We ran vdW-DF3-opt2 on the (112̄0) surface plane of rhombohedral Au₂AgZn (#166) (film 8.6 angstroms in thickness) (remark: doubtful) and found that its density of states within about 0.2 eV of the Fermi energy is 0.274 states/eV per atom.

When the (10-10) surface of YRu2 (P63/mmc) (13.5 Å film) is calculated with HSE, the density of states within about 0.2 eV of the Fermi energy is 0.679 states/eV per atom.

We ran r²SCAN on a (100) film of HfZrTa2Si2 (about 8 Å thick, with V for the outermost Ta) and found that its density of states within about 0.2 eV of the Fermi energy is 1.002 states/eV per atom.

When the (001) surface plane of orthorhombic IrAl₂ (#63) (film 7.1 angstroms in thickness) is calculated with r²SCAN, the density of states within about 0.2 eV of the Fermi energy is 0.427 states/eV per atom.